Simulation summary

At the HSE06 level, monoclinic As1 Cr2 P1 S8 [Cm, monoclinic] (remark: doubtful: it includes the strain energy of another functional's geometry) shows a formation energy referenced to the C2/m phases of CrPS4 and CrAsS4 of 2.121 meV/atom.